Calculated properties

When a Ga atom (bonded to 5 O; 2.44 Å from the defect) at interstitial H (charge +1; as a hydroxyl; nearest metals Ga at 2.3 Å, Ga at 2.4 Å, Ga at 2.7 Å, Ga at 2.9 Å and Ga at 3.0 Å) in amorphous Ga-Zn mixed oxide with a molar Ga-to-Zn ratio of 5:1 is calculated with LAK on r2SCAN geometries (remark: such values missed their lab check; a learned potential made the glass), the C_Q(⁷¹Ga) is 9.3 MHz.
We ran r2SCAN meta-GGA on GaAs (F-43m) at a substitutional Mn doping level of 6.9×10²⁰ cm⁻³ (Ga-site dopant fraction x = 3.12%) (regular array of uncharged dopant atoms, r2SCAN-optimized cell of the undoped host, site point group -43m, spin-orbit effects omitted) (remark: not checked against measurements) and found that its hole Fermi energy (E_v − E_F) with the acceptors replaced by host atoms and their holes compensated by jellium is 0.224 eV.
When interstitial hydrogen in amorphous InGaZnO4 (sample #5 (168 atoms), Fermi level at the CBM, relative to ½H2) is calculated with HSE06 hybrid DFT (remark: a learned potential made the glass; the activation energy is too high, to judge by measurements), the combined formation (lowest) and long-range migration energy, E_f + E_b, in the +1 charge state is 0.22 eV.
When the reaction Si-O-H* + InMe3 → Si-O-InMe2* + CH4 (next cycle's ligand exchange; following O-H* + SiCl4 → O-SiCl3* + HCl and then O-SiCl3* + H2O → O-SiCl2(OH)* + HCl and then O-SiCl2(OH)* + H2O → O-SiCl(OH)2* + HCl and then O-SiCl(OH)2* + H2O → O-Si(OH)3* + HCl; the grafted Si is bonded to one O of the surface) on (101) surface of α-cristobalite SiO2 with 4.9 Q³ silanols per nm² (lateral cell size 1.63 nm²) is calculated with HSE06-D3(BJ)//r2SCAN+rVV10 (remark: not checked against measurements), the energy change on reactant adsorption (adsorbed minus separated) is -0.90 eV, the ΔE from infinitely separated reactants to infinitely separated products is -1.53 eV, the ΔE_rxn (separated reactants → separated products, best site found) is -1.76 eV, the energy of the adsorbed products relative to the separated reactants, prior to desorption is -1.68 eV and the desorption energy of the gas-phase product is 0.15 eV.